Simulation summary

A (11-20) surface slab of BaNiF$_{6}$ (about 11 Å thick, with Br for the outermost F) was studied in optB88-vdW, where its density of states within about 0.2 eV of the Fermi energy equals 0.456 states/eV per atom, its near-E$_{F}$ spin polarization equals -16.21 % and its largest local spin magnetic moment μ$_{spin}$ equals 1.736 μ_B.

Within SOGGA, Cu$_{2}$Ag$_{2}$Al$_{3}$ in #1 is found to have a mean atomic volume of 14.3 Å³ per atom.

rosiaite-type MnSb$_{2}$O$_{6}$ was studied in PBEsol+DMFT, where its largest persistent d-electron local moment in the paramagnet equals 4.886 μ_B and its maximum instantaneous local moment of a d shell equals 4.897 μ_B.

Within SevenNet-0 (machine-learned potential), Re substituting for Al in AgAlO2 in P63/mmc (1 in 8) is found to have a substitutional energy of 5.38 eV.

Within HSE06, a neutral missing N atom (VN) (next to 2 Al, 1 In and 3 Sc) in Sc$_{4}$InAlN$_{6}$ in #6 (24-atom cell) is found to have a computed largest energy gap near the Fermi level of 1.251 eV and a computed HOMO-LUMO energy gap ΔE$_{HL}$ of 0.000 eV.

SrTi$_{3}$O$_{7}$ in #11 was studied in r2SCAN0, where its computed energy band gap equals 5.05 eV.

Within rev-vdW-DF2, the (100) surface of CaPt$_{2}$GeSi in #129 (12.7 Å film) is found to have a density of states within about 0.2 eV of the Fermi energy of 0.358 states/eV per atom.

The (100) surface of LaRh$_{4}$Ge$_{2}$ in #136 (11.6 Å film) was studied in PBEsol, where its E$_{surf}$ equals 1.95 J m-2.

The (110) surface of NbV$_{5}$W$_{4}$ in #123 (8.6 Å film) was studied in HISS, where its computed energy band gap equals 0.00 eV.

Within r2SCAN-L, a neutral Si-on-Ta antisite defect ($\mathrm{Si_{Ta}}$) (5-fold site) in Ta$_{2}$VC$_{2}$Si in #107 (30-atom cell, from the pure elements) (remark: doubtful: it includes the strain energy of another functional's geometry) is found to have a formation enthalpy of 3.63 eV.

Within PET-MAD-S 1.6 (machine-learned potential), Ti$_{3}$SiGe$_{5}$ in #5 is found to have a transverse elastic wave velocity in the polycrystal of 3.457 km/s and a θ$_{D}$^el of 456.8 K.

Ga substituting for Si (6-fold site) in Zr10Si7 in P-31m (1 in 21) was studied in PBEsol, where its density of states within about 0.4 eV of the Fermi energy equals 0.635 states/eV per atom.

SrTe$_{3}$ in #113 was studied in PBEsol+D3(BJ) (remark: doubtful: the gap is so narrow that the bands may be inverted), where its hole effective mass m$_{h}$* harmonically averaged over directions equals 0.263 m_e.

Mn2FeB2 in P4/mbm was studied in SCAN, where its density of states within about 0.4 eV of the Fermi energy equals 0.488 states/eV per atom, its near-E$_{F}$ spin polarization equals 34.23 % and its largest local spin magnetic moment μ$_{spin}$ equals 2.525 μ_B.

The (11-20) surface of CoNi$_{3}$ in #166 (6.1 Å film) was studied in r2SCAN, where its density of states within about 0.2 eV of the Fermi energy equals 1.024 states/eV per atom, its near-E$_{F}$ spin polarization equals -75.95 % and its largest local spin magnetic moment μ$_{spin}$ equals 2.126 μ_B.

A substitutional S impurity at the Te site (STe) in CsLaTe$_{2}$ in #166 (1 in 14) was studied in PET-OMat-S (machine-learned potential), where its substitutional energy equals -0.63 eV.